{"compound": "monoclinic trinickel tetraselenide (001)", "system": "10.5 Å film", "method": "PBEsol", "density of states within about 0.2 eV of the Fermi energy [states/eV per atom]": 0.667}
{"compound": "CaF2-type platinum dialuminide (311)", "system": "7.1 Å film", "method": "BEEF-vdW", "remark": "doubtful: it includes the strain energy of another functional's geometry", "surface energy σ [J m-2]": 1.70}
{"compound": "RhPt2ZnO6", "space_group": "No. 65", "system": "Au atom occupying a Pt lattice site, 1 in 6", "method": "r2SCAN", "remark": "doubtful: the k-mesh, or the interpolation on it, may be too coarse", "total spin magnetic moment of the cell [Bohr magnetons]": 0.368, "maximum local spin moment [Bohr magnetons]": 0.172}
{"compound": "ordered Ba0.75Ca0.25F2", "space_group": "No. 139", "method": "M05-2X", "calculated largest energy gap near the Fermi level [eV]": 11.73, "calculated gap between the highest occupied and lowest unoccupied levels [eV]": 11.73}
{"compound": "LaTl5Te4", "space_group": "C2/m", "system": "(010) surface, 9.2 Å film", "method": "PBEsol", "calculated electronic band gap [eV]": 0.98}
{"compound": "CsLi2Br3", "space_group": "No. 115", "system": "I atom occupying a Br lattice site (4-fold site), 1 in 24", "method": "DD-PBE0", "calculated largest energy gap near the Fermi level [eV]": 7.068, "calculated gap between the highest occupied and lowest unoccupied levels [eV]": 7.068}
{"compound": "Ti12FeCo3", "space_group": "No. 12", "method": "PBEsol", "formation energy per atom [eV per atom]": -0.21}
{"compound": "ordered InAs0.2Sb0.8", "space_group": "No. 44", "method": "PBEsol", "θD from elastic constants [K]": 200.7}